Within r2SCAN meta-GGA, ScInSi2O7 (No. 74) (-3% biaxial strain in the (001) plane) is found to have a lattice constant a of 6.387 Å, a lattice constant b of 6.489 Å, a lattice constant c of 9.536 Å, a density of 5.512 g/cm³, a mean distance to the nearest neighbour of 1.824 Å and a shortest distance from Si to its first shell of neighbours of 1.732 Å.
SrNbPSe2 (No. 123) was studied in DFT (PBEsol), where its volume equals 24.5 Å³ per atom.
Within DFT (PBEsol), palladium monotelluride (No. 216) is found to have a density of states within about 0.2 eV of the Fermi level of 0.790 states/eV per atom, a shear modulus (Hill average) of 2.46 GPa, a Young's modulus (Hill average) of 7.31 GPa, an energy relative to the P63/mmc structure of 269.7 meV/atom, a Poisson's ratio (Hill average) of 0.485 and a longitudinal speed of sound in a polycrystal of 3.374 km/s.
Within DFT (PBEsol), sudburyite (palladium antimonide) is found to have a bulk modulus of 122 GPa.
Within WC+U, Ag2MnSeO6 (No. 146) (spins up-up-down) is found to have a largest spin moment on one atom of 2.916 μB and an energy relative to the parallel start of 0.793 meV per Mn atom.
CuSbAs2 (No. 122) (+1.5% biaxial strain in the (001) plane) was studied in r2SCAN meta-GGA, where its strain normal to the (001) plane equals -1.601 %.
Within DFT (PBEsol), SrFeCr2O8 (No. 164) (remark: without LO-TO splitting) is found to have a highest zone-center phonon frequency of 948 cm⁻¹.
Within DFT (PBEsol), RbLiPtF6 (No. 163) is found to have a shear modulus (Hill average) of 11.41 GPa, a Young's modulus (Hill average) of 29.90 GPa, a highest zone-centre vibration of the computed cell of 615.0 cm⁻¹, an energy relative to the P312 order of -0.015 meV/atom, a Poisson's ratio (Hill average) of 0.310 and a longitudinal speed of sound in a polycrystal of 3.045 km/s.
Within SevenNet-0 (machine-learned potential), Cs2CeI6 (No. 164) is found to have a formation energy of -1.55 eV per atom.
Hf3Pd (No. 223) was studied in DFT (PBEsol), where its bulk modulus equals 140 GPa.
Ba2ZrTiN4 (P4mm) was studied in PET-MAD-S 1.6 (machine-learned potential), where its formation energy equals -1.59 eV per atom.
ZrAgF6 (No. 225) was studied in MVS, where its density of states within about 0.2 eV of the Fermi level equals 0.747 states/eV per atom.
Within SevenNet-0 (machine-learned potential), Ni2SbAsO8 (No. 44) is found to have a shear modulus (Hill average) of 44.96 GPa, a Young's modulus (Hill average) of 117.7 GPa, a Poisson's ratio (Hill average) of 0.309, a longitudinal speed of sound in a polycrystal of 5.284 km/s, a transverse speed of sound in a polycrystal of 2.778 km/s and an elastic Debye temperature of 422.4 K.
Within WC, ZnGa2GeO6 (P4/mmm) is found to have a density of states within about 0.2 eV of the Fermi level of 0.371 states/eV per atom.
Within DFT-LDA, Ti5Cu3Al2 (No. 156) (remark: doubtful: it includes the strain energy of another functional's geometry) is found to have a formation energy of -0.01 eV per atom.
WCrCo6 (Pmm2) was studied in PET-OMat-S (machine-learned potential), where its formation energy equals -0.01 eV per atom.